formula	space group	system	functional	remark	result	expt.
monoclinic TaInO4	-	-	r2SCAN	-	static k value 17.0	-
Ga2MgGeN4	I-42m, no. 121	-	PET-OMAD-S (machine-learned potential)	-	enthalpy of formation -0.64 eV per atom	-
Ir3PtGe4	P4/mmm	-	PET-OMAD-S (machine-learned potential)	-	elastic constant C44 1.24 GPa; Poisson's ratio from the Hill-averaged bulk and shear moduli 0.466	-
Bi2S3	P-421c	-	r2SCAN	-	ρ 5.658 g cm⁻³; average nearest-neighbour interatomic distance 2.635 Å; unit-cell parameter a 9.362 Å; lattice constant c 6.886 Å; average first-shell bond length around the S site 2.726 Å	Bi2S3 (bismuthinite, Pnma): density 6.78 g/cm³ (natural mineral)
ordered In0.8Al0.2N	R3m, no. 160	-4.5% uniaxial strain along [1-100]	PBEsol	-	E(ε) − E(0) 14.06 meV/atom; uniaxial stress σ (positive in tension) -6.519 GPa	-
BiRb2CsF6	R3, no. 146	+1% biaxial strain in the (0001) plane	GAM	-	average volume per atom 24.7 Å³ per atom	-
GaZn2PN4	I-4, no. 82	-	PET-OMAD-S (machine-learned potential)	-	min. optical phonon freq. at Γ (imag. as negative) 161.4 cm-1	-
VTi3C2Si2	P3m1, no. 156	on the lattice of Ti3VC2Ge2	r2SCAN+rVV10	-	calculated electronic band gap 0.00 eV	-
GaAl2Cd3Ir6	Cmmm, no. 65	-	rev-vdW-DF2	doubtful: it includes the strain energy of another functional's geometry	mixing energy relative to Ir2CdAl and Ir2CdGa in the P4/mmm structure 1.661 meV/atom	-
AlGa2Ir3	P4/mmm, no. 123	+1.5% biaxial strain in the (001) plane, other dimensions held	HSE06	without LO-TO splitting	ω_max(Γ) 371 cm-1	-
AgCuBa	Amm2, no. 38	-	HSE06	-	electronic density of states near the Fermi level (within about 0.4 eV) 0.374 states/eV per atom; mixing energy relative to BaAg2 and BaCu2 in the P6/mmm structure 7.715 meV/atom	-
Li2ReCl6	R-3	-	rVV10	-	net magnetic moment μ 0.33 Bohr magnetons per atom	-
tetragonal rutile SnO2	-	+1.6% uniaxial strain along [110], other dimensions held	r2SCAN	without LO-TO splitting	ω_max(Γ) 746 cm-1	unstrained SnO2 (rutile, P42/mnm): highest zone-centre phonon 777 cm⁻¹ (single crystal, B2g mode)
NbInF6	Fm-3m, no. 225	-	HSE06	-	calculated electronic band gap 4.23 eV	-
LaAcCs2SeS3	Pm, no. 6	-	r2SCAN	-	calculated smallest valence-to-conduction band gap at the same k-point 2.814 eV	-
PtLa2Ba	R3m, no. 160	on the lattice of BaLa2Co	PBEsol	-	min. optical phonon freq. at Γ (imag. as negative) 30.28 cm-1	-